Calculated properties

At the r2SCAN+rVV10 level, CH<sub>4</sub> adsorbed on GaN(10-10) with one NH<sub>2</sub> on each top Ga and one H on each top N (molecular adsorption, coverage 1.01 nm⁻²) shows a shortest nonbonded H···H distance between adsorbate and surface of 2.44 Å and a maximum adsorption-induced C–H bond length change of 0.003 Å.